| Formula | Space group | Functional | Result |
|---|---|---|---|
| La2Co2Zn | C2/c | r2SCAN meta-GGA | plasma frequency 1.89 eV; rms Fermi velocity 2.22 ×10⁵ m/s; resistivity times mean free path 33.5 ×10⁻¹⁶ Ω m²; lowest plasma frequency 1.70 eV; highest plasma frequency 2.21 eV; resistivity times mean free path along best axis 26.8 ×10⁻¹⁶ Ω m² |
| Cm2GeMoO8 | I-4 | r2SCAN meta-GGA | electrons per atom (filled shells, Cm 6d) 1.1; band centre from the valence band top (filled shells, Cm 6d) -3.47 eV; electrons per atom (filled shells, Cm 5f) 7.1; band centre from the valence band top (filled shells, Cm 5f) -0.63 eV; electrons per atom (filled shells, Ge 4s) 0.6; band centre from the valence band top (filled shells, Ge 4s) -6.68 eV |
| SrHgI2 | R-3m | r2SCAN+rVV10 | quadrupole coupling size (I) 10.7 MHz; highest NQR line (I) 3.22 MHz |
| KNi3AlSi3O10(OH)2 | P1 | r2SCAN+U | mean Bader basin volume (K) 21.2 Å³; mean Bader basin volume (Ni) 8.6 Å³; mean Bader basin volume (Al) 3.5 Å³; mean Bader basin volume (H) 3.1 Å³; mean Bader basin volume (Si) 2.8 Å³; mean Bader basin volume (O) 15.3 Å³ |
| MgMoO4 | I41/amd | r2SCAN meta-GGA | hole mass (in the ab plane) 5.4 m_e; hole mass (along c) 2.7 m_e |
| Ag6Au5Ga | Immm | r2SCAN meta-GGA | states at Fermi level with spin-orbit coupling 0.28 per eV per atom |
| Sn2SbAs | R3m | r2SCAN+rVV10 | plasma frequency 5.92 eV; rms Fermi velocity 9.28 ×10⁵ m/s; resistivity times mean free path 14.2 ×10⁻¹⁶ Ω m²; lowest plasma frequency 5.30 eV; highest plasma frequency 7.00 eV; resistivity times mean free path along best axis 11.3 ×10⁻¹⁶ Ω m² |
| Na6PoO6 | R-3 | r2SCAN meta-GGA | formation energy -1.50 eV/atom |